DFT results

Compound; Symmetry; Case; Method; Remark; Result
orthorhombic SnW6V2; Immm, no. 71; -; r2SCAN meta-GGA; -; "density 15.36 g/cm³; mean distance to the nearest neighbour 2.672 Å; lattice constant a 3.158 Å; lattice constant b 9.488 Å; lattice constant c 9.551 Å; mean distance from V to its 2 nearest neighbours 2.719 Å"
rhombohedral Al6BP7; R3m, no. 160; neutral Va_P (site 4 of 7), 56-atom simulation cell; r²SCAN+rVV10; -; largest spin moment on one atom 0.095 μB
monoclinic Mo4W3Ta4; C2/m, no. 12; (110) surface, film 8.9 angstroms in thickness; r²SCAN+SOC; doubtful: it includes the strain energy of another functional's geometry; surface energy 3.21 J/m2
rhombohedral Al3CuNi; R3m, no. 160; (11-20) surface, film 6.9 angstroms in thickness; HSE06 hybrid DFT; doubtful; density of states within about 0.2 eV of the Fermi level 0.328 states/eV per atom
hexagonal LaFI2; P63/mmc, no. 194; sheet, 4L; rVV10; -; electron affinity 3.94 eV
orthorhombic Cu2PtY3CdMg2; Amm2, no. 38; -; r2SCAN meta-GGA; -; calculated band gap 0.00 eV
GeTiTe3; -; sheet; r2SCAN meta-GGA; -; "lattice constant a 6.961 Å; height between the outermost atoms 3.570 Å"
rhombohedral Pt4Ti4GeSi3; R3m, no. 160; neutral Va_Ti (site 1 of 4), 36-atom simulation cell; r2SCAN meta-GGA; -; largest spin moment on one atom 0.153 μB